Simulation summary

When the reaction HfCp(NMe2)3 → C11H22HfN3* + H* (by C-H scission; HfCp(NMe2)3 = (cyclopentadienyl)tris(dimethylamido)hafnium) at a full inhibitor layer of butylphosphonic acid (bound by BuPO3H2 → PC4H10O3* + ½ H2; 5.4 per nm²), less one molecule per cell, on clean (110) surface of tungsten (surface cell area 1.48 nm², p = 10 Pa) is calculated with transition-state theory on optB88-vdW//r²SCAN+rVV10 (remark: not checked against measurements; from a constrained structure, not a true saddle; the final products' energy is unknown; the reference layer relaxed to a lower form; with estimated vibrations), the log10 of the net turnover frequency in s⁻¹ at 150 °C, neglecting competing reactions is -70.1, the log10 of the net turnover frequency in s⁻¹ at 250 °C, neglecting competing reactions is -58.1 and the log10 of the net turnover frequency in s⁻¹ at 350 °C, neglecting competing reactions is -49.9. We ran optB88-vdW//rev-vdW-DF2 on the elementary step *BF → *B + *F on Rh(111) (remark: not checked against measurements) and found that its energy of reaction with all species adsorbed separately is 2.03 eV. When Al0.67Sc0.33N (wurtzite), Y content 8.33% of cation sites ((0001)-oriented film at -2% biaxial strain, single Al28Sc16Y4N48 special quasirandom structure, monodomain) is calculated with r²SCAN (remark: the same calculation in r2SCAN+rVV10 missed its lab check), the out-of-plane d33,f of a substrate-clamped film is 8.02 pm/V. We ran RPBE//r²SCAN+rVV10 on the reaction O(g) → O(surface) on MoS2 monolayer with an O adatom density of 5.7 nm⁻² (surface unit cell of 1.40 nm²) (remark: not checked against measurements; a rebuilt layer, which a real surface needn't reach) and found that its average reaction energy from zero to this coverage is -3.65 eV. When As in an interstitial position (As_i) in Si (total magnetization (μB): 0 for q = +1, 1 for q = 0) is calculated with r²SCAN (remark: one vibration describes it poorly; such barriers missed their lab check, and real ones can be far lower), the Marcus barrier for electron capture in charge state +1 is 0.14 eV, the classical barrier to hole trapping by the defect in charge state 0, from configuration-coordinate curves is 0.04 eV and the Marcus barrier for hole capture in charge state 0 is 0.02 eV. When a C atom (in C8H14HfNO; bonded to 3 H and N; one of 2 alike) of the adsorbed product of the step O-Hf(C5H5)(NMe2)2* + MeOH → O-Hf(C5H5)(NMe2)(OMe)* + HNMe2 (earlier: HfCp(NMe2)3 binds at O-H and loses NMe2 as HNMe2) on α-cristobalite SiO2(101) with 4.9 single silanols per nm² (coverage 0.61 per nm²) is calculated with HSE06 ΔSCF on r²SCAN+rVV10 geometries (remark: its lab check passed, but had no case like this; the product may have lower forms), the C 1s binding energy (referenced to the vacuum level of the adsorbate-free surface, calibrated to one measured line) is 290.91 eV. We ran PBEsol (partly with r²SCAN force constants) + T-matrix and Boltzmann transport on indium vacancies in bixbyite In2O3 (space group Ia-3, cubic) (1 × 10²⁰ cm⁻³ defects in the -3 charge state on S6 indium sites, excluding phonon scattering by free carriers) (remark: the same calculation in r2SCAN missed its lab check on dopants that give free carriers; the defect's scattering is probably a little low; a lower structure may have been missed; this charge state may not be the stable one) and found that its κ_ph at T = 200 K is 12.5 W m⁻¹ K⁻¹, its κ_ph at T = 400 K is 6.93 W m⁻¹ K⁻¹ and its κ_ph at T = 600 K is 5.04 W m⁻¹ K⁻¹. We ran RPBE on r²SCAN geometries on the SISF on (111) in Al3Sc (space group Pm-3m, cubic) (1/3[-1-12] shift, stretched by 3% perpendicular to the fault, work against the constant load included) (remark: the same calculation in r2SCAN missed its lab check) and found that its planar fault energy is 217 mJ/m². We ran r²SCAN on the I1 stacking fault on (0001) in Be (space group P63/mmc) (remark: not checked against measurements) and found that its planar fault energy is 241 mJ/m² and its unrelaxed fault energy is 247 mJ/m². When a pair made of C replacing O and H in an interstitial position (C_O–H_i) in alpha-Al2O3 (space group R-3c, rhombohedral) (charge +3, C1 symmetry, local vibrational mode: the 2nd highest of 4, a bend or wag of H across its bond to C) is calculated with r²SCAN, the Δω_harm (H→D at the defect) is -412.0 1/cm, the ν(H)/ν(D) (harmonic, H → D at the defect) is 1.334 and the ¹²C→¹³C isotope shift of the harmonic frequency for the defect's C atom is -5.0 1/cm. When the gas-phase ion-pair formation e⁻ + GeCp(OH) → Ge(OH)⁺ + Cp⁻ + e⁻ is calculated with PBE0-D3(BJ)//ωB97X-D3(BJ) (remark: not checked against measurements), the 0 K thermochemical threshold energy is 8.00 eV. We ran optB88-vdW//rev-vdW-DF2 on SiBrCl* → SiBr* + Cl* on the Si-terminated C54-TiSi2(111) surface (remark: not checked against measurements) and found that its energy of reaction with all species adsorbed separately is 0.21 eV. We ran HSE06+rVV10 on r²SCAN+rVV10 geometries on single Hf atom on freestanding pristine hexagonal bilayer SiO2 (remark: not checked against measurements; a trap on the path costs more to leave; assumes that the spin changes freely) and found that its penetration barrier through the sheet from the landing site is 2.29 eV. We ran ωB97M-V//ωB97X-D3(BJ) on the pre-reaction complex for the gas-phase abstraction reaction MoOCl3 + CH3 → MoOCl2 + CH3Cl (S = 1) (remark: not checked against measurements) and found that its enthalpy relative to the separated reactants at 298 K is -37.2 kJ mol⁻¹. When the reaction Ir(acac)3(g) + 5 AlH(CH3)2(g) → IrAl(s) + 4 AlH2(CH3)(g) + 3 CH2CCHCCH(g) + 6 CO(g) + 12 H2(g) (acac: acetylacetonate) is calculated with ωB97M-V with measured sublimation enthalpies and rev-vdW-DF2's formation energy of the solid (remark: this method missed its lab check), the enthalpy change of the reaction at 298 K is 19.41 eV. When Pd replacing Al (Pd_Al) in CuAl2 (space group I4/mcm, tetragonal) (rich conditions defined by equilibrium with the elemental solids or by vacancy formation energies falling to zero, other intermetallic or compound phases disregarded) is calculated with PBEsol on r²SCAN geometries (remark: not checked against measurements), the defect formation energy of dissolved Pd, Cu-rich chemical potentials, bulk Pd reference is -0.82 eV and the defect formation energy of dissolved Pd, Al-rich chemical potentials, bulk Pd reference is -0.56 eV. We ran optB88-vdW//rev-vdW-DF2 on MoOCl4* → MoOCl3* + Cl* on Mo(110) already carrying 23.2 × 10¹⁴ B adatoms/cm² (1.12 nm² surface supercell) (remark: the same calculation in rev-vdW-DF2 missed its lab check on clean surfaces' barriers; it binds differently on the clean surface; the clean surface's value is doubtful) and found that its transition-state destabilization relative to the clean surface, both energies referenced to the gas (positive = less stable) is 4.07 eV. We ran scalar-relativistic r²SCAN on an isolated neutral Cr–Zn atom pair (best candidate found for the electronic ground state) and found that its HOMO eigenvalue at an interatomic distance of 0.6 Å is -2.75 eV, its HOMO eigenvalue at an interatomic distance of 0.7 Å is -3.92 eV, its HOMO eigenvalue at an interatomic distance of 0.8 Å is -4.40 eV, its HOMO eigenvalue at an interatomic distance of 0.9 Å is -4.20 eV, its HOMO eigenvalue at an interatomic distance of 1 Å is -3.39 eV and its HOMO eigenvalue at an interatomic distance of 1.1 Å is -3.37 eV. When the surface reaction CH2C(O)CHCC_ads → CCCHCO_ads + CH2_ads over Co(0001) is calculated with optB88-vdW//rev-vdW-DF2 (remark: not checked against measurements), the energy of reaction with all species adsorbed separately is 0.42 eV. We ran PBEsol on Ir replacing Co (Ir_Co) in CaF2-type CoSi2 (remark: not checked against measurements) and found that its isotropic elastic dipole (positive for lattice expansion) is 9.7 eV. We ran ωB97M-V//ωB97X-D3(BJ) on the gas-phase dissociation SbHMe⁻ → SbH⁻ + CH3 (remark: not checked against measurements) and found that its dissociation energy at 0 K is 2.03 eV. When O replacing P (O_P) in zinc-blende AlP (space group F-43m, cubic) (charge state +1, off-center O, free-carrier scattering neglected, defect concentration 1×10²⁰ cm⁻³) is calculated with PBEsol (partly with r²SCAN force constants) + T-matrix and Boltzmann transport (remark: the same calculation in r2SCAN missed its lab check on dopants that give free carriers; the defect's scattering is probably a little low), the κ_L (300 K, defect IFC perturbation only) is 40.8 W m⁻¹ K⁻¹. When the gas-phase ion-pair formation e⁻ + InCp → In⁺ + Cp⁻ + e⁻ is calculated with CCSD(T)//ωB97X-D3(BJ) (remark: not checked against measurements), the 0 K thermochemical threshold energy is 7.18 eV. When the reaction CH4* → CH3* + H* on Al/Rh-terminated RhAl(110) is calculated with optB88-vdW//rev-vdW-DF2 (remark: the same calculation in rev-vdW-DF2 missed its lab check), the E_a from the adsorbed reactant is 0.92 eV and the saddle-point energy with respect to the gaseous reactant is 0.77 eV. When the reaction FSO3H(g) → HOSFO(g) + O(g) (parent molecule: fluorosulfonic acid) is calculated with r²SCAN-D4//ωB97X-D3(BJ) (remark: not checked against measurements), the BDE(0 K) is 4.45 eV. We ran PBEsol on HSE06 geometries on a Ti vacancy (V_Ti) in rutile TiO2 (space group P42/mnm, tetragonal) (charge -1, spin 1/2, about C1 symmetry, nucleus: Ti with 6 O at 1.77 to 2.14 Å, 2.88 Å from the atom with the most spin) (remark: this charge is never the stable one; the state is in doubt) and found that its ⁴⁷Ti isotropic hyperfine coupling constant is 1.79 MHz, its ⁴⁷Ti anisotropic hyperfine coupling b (A∥ = a + 2b) is -0.23 MHz, its ⁴⁷Ti quadrupolar coupling constant is -34.6 MHz and its atomic spin population (Voronoi partitioning) is 0.001 electrons. When the initial uptake of bis(cyclopentadienyl)dihydridomolybdenum after the inhibitor acetic acid (100 Pa; a full layer wherever it stays) on bare TiN(100) vs. amorphous Al2O3 (7.2 OH nm⁻²) (precursor partial pressure 10 Pa) is calculated with transition-state theory on r²SCAN+rVV10 (no better than guessing on published processes) (remark: this method missed its lab check on sticking probabilities; first steps on ideal surfaces, not a film's selectivity; one patch of a glass that a learned potential made; the slab has a lower form; this approach missed its lab check on selectivity; uptake on Al2O3 is rough; uptake on TiN(100) is rough), the decades of uptake selectivity, TiN(100) over Al2O3, at 150 °C is 1.5. When polar orthorhombic (Pca21) HfO2 with La on 6.25% of the cation sites and Nb on 6.25% of the cation sites (stress-free, one quasi-random Hf28La2Nb2O64 cell, uniform polarization reversal with oxygen crossing the cation planes, through Pbcm) is calculated with r²SCAN+rVV10, the transition-state cell volume normalised by the number of cation sites is 33.06 Å3 and the calculated bandgap energy (at the transition state) is 3.60 eV. We ran r²SCAN + Boltzmann transport with a constant relaxation time on SrHg2In2 (space group I4/mmm, tetragonal) (DFT-r2SCAN optimised crystal structure) (remark: this method missed its lab check on Hall coefficients for a constant mean free path; a component's sign depends on the scattering that is assumed) and found that its initial slope dρ_H/dB of the ordinary Hall resistivity for B ∥ a at 295 K (negative if electron-like) is 2.69 ×10⁻¹⁰ m³/C, its ordinary Hall coefficient R_0 in the low-field limit (T = 295 K, H ∥ c, negative for electrons) is -0.869 ×10⁻¹⁰ m³/C and its orientation-averaged normal Hall coefficient at 295 K (low field, negative for n-type conduction) is 1.51 ×10⁻¹⁰ m³/C. We ran ωB97M-V//ωB97X-D3(BJ) on gaseous Ti(SH)⁻ (triplet, anion of: (sulfanyl)titanium) (remark: the singlet is spin-contaminated, so the true gap is probably about twice this) and found that its ΔE(triplet → singlet) excluding zero-point energy is 0.43 eV. We ran LAK on r²SCAN geometries on a Zn atom (neighbours O at 1.88, 1.91, 1.95 and 2.32 Å; nearest metal Ga at 2.95 Å; 4.86 Å from the defect) at an O vacancy holding one H (charge 0; as H on metal; the missing O was bonded to 1 Ga and 3 Zn; nearest metals Ga at 1.8 Å, Zn at 2.0 Å, Zn at 2.0 Å, Zn at 2.6 Å and In at 3.3 Å) in a-InGaZnO (In:Ga:Zn = 1:3:6) (remark: not checked against measurements; a learned potential made the glass; the isotropic part lacks core polarization; this form is never the stable one in HSE06) and found that its isotropic ⁶⁷Zn hyperfine coupling constant is 8.6 MHz, its ⁶⁷Zn hyperfine principal value (smallest in magnitude) is 8.2 MHz, its principal ⁶⁷Zn HFCC (middle in magnitude) is 8.3 MHz and its principal value of A(⁶⁷Zn) with the largest magnitude is 9.3 MHz. We ran r²SCAN+rVV10 on FE PbTiO3 (tetragonal, P4mm, (001) orientation) between the Ir-terminated faces of two IrAl(001) electrodes shorted together (16 cation planes thick, ending in TiO2 below and PbO above, CsCl-type IrAl strained to fit the film, abrupt single-domain model, polarized away from the top interface, planes counted from the interface that the polarization points away from) (remark: not checked against measurements; the electrode is strained by up to 8.3%) and found that its out-of-plane polar cation–anion displacement in cation layer 7 is 0.38 Å, its out-of-plane polar cation–anion displacement in cation layer 8 is 0.29 Å, its out-of-plane polar cation–anion displacement in cation layer 9 is 0.38 Å, its out-of-plane polar cation–anion displacement in cation layer 10 is 0.29 Å, its out-of-plane polar cation–anion displacement in cation layer 11 is 0.38 Å and its out-of-plane polar cation–anion displacement in cation layer 12 is 0.29 Å.